Calculated properties

r2SCAN+rVV10 gives WOSCl6 (#1) a ΔHf of -1.0 eV per atom. DFT-PBEsol gives Mg2Ti2CO3 (R-3m) a ΔHf of -2.3 eV per atom.